Simulation summary

AlPO$_{4}$ [I4$_{1}$] / a fit to the RPA's screening (on r²SCAN's bands) / range-separation parameter μ: 1.37 Å⁻¹
MgAlBO$_{4}$ [Pnma] / a fit to the RPA's screening (on r²SCAN's bands) / range-separation parameter μ: 1.50 Å⁻¹
Al1 B1 Be1 O4 [Pnma, No. 62] / a fit to the RPA's screening (on r²SCAN's bands) / range-separation parameter μ: 1.54 Å⁻¹
KCN [P63mc] / a fit to the RPA's screening (on r²SCAN's bands) / range-separation parameter μ: 1.25 Å⁻¹